Computed values

PET-OMat-S+D3(BJ) (machine-learned potential) predicts that ZnHgIn8Sb8Se2 (Cm) has a highest Γ-point phonon frequency of the simulation cell of 201.1 cm-1.

PET-OMat-S (machine-learned potential) gives KAuGa2Te4 (No. 82) (remark: doubtful: it relaxed to a cell whose proportions differ from the given one's by over 8%) a highest Γ-point phonon frequency of the simulation cell of 191.8 cm-1 and an E_mix (ref. AuGaTe2 and KGaTe2, both I-42d) of 89.27 meV per atom.

DFT (PBEsol) gives ordered Rb0.5K0.5CuH2 (No. 216) (remark: doubtful: two programs disagree under PBEsol) a highest Γ-point phonon frequency of the simulation cell of 1804 cm-1.

SevenNet-0 (machine-learned potential) gives U4CoPt3Sn2 (Amm2) a highest Γ-point phonon frequency of the simulation cell of 156.3 cm-1.

DFT (PBEsol) gives Cs4Cl3F (Pm-3m) a highest Γ-point phonon frequency of the simulation cell of 122.7 cm-1.

PET-OMat-S (machine-learned potential) predicts that Cd2MgZnSTe3 (Cm) has a highest Γ-point phonon frequency of the simulation cell of 269.9 cm-1 and an E_mix (ref. Cd2Zn2STe3 and Cd2Mg2STe3, both P3m1) of 2.240 meV per atom.

MACE-MPA-0 (machine-learned potential) gives Nb3Co2Rh (Cm) a highest Γ-point phonon frequency of the simulation cell of 224.1 cm-1 and an E_mix (ref. NbRh and NbCo, both P2/m) of 16.96 meV per atom.

DFT (PBEsol) gives pyrite-type ZnSe2 (No. 205) a highest Γ-point phonon frequency of the simulation cell of 263.1 cm-1.

SevenNet-l3i5 (machine-learned potential) predicts that V4Cu3Ni (Fmm2) has a highest Γ-point phonon frequency of the simulation cell of 282.7 cm-1.

PET-OMat-S (machine-learned potential) gives Ba4Cu4Co2O4Se3S (No. 38) (remark: doubtful: it relaxed to a cell whose proportions differ from the given one's by over 8%) a highest Γ-point phonon frequency of the simulation cell of 527.9 cm-1 and an E_mix (ref. Ba2Cu2CoO2S2 and Ba2Cu2CoO2Se2, both I4/mmm) of -0.918 meV per atom.

SevenNet-0 (machine-learned potential) gives Os5Ru4As6 (No. 146) a highest Γ-point phonon frequency of the simulation cell of 235.5 cm-1 and an E_mix (ref. Ru3As2 and Os3As2, both P-3m1) of -11.88 meV per atom.

r2SCAN meta-GGA predicts that a two-dimensional (2D) nanosheet of UWO4F4 has a highest Γ-point phonon frequency of the simulation cell of 1056 cm-1.